Compound	System	Theory	d$_{min}$(Bi–Cl) [Å]	Maximum Bi–Cl bond length [Å]
gaseous bismuth trichloride (BiCl3)	Bi atom (bonded to 3 Cl), free molecule	r²SCAN+rVV10	2.43	2.44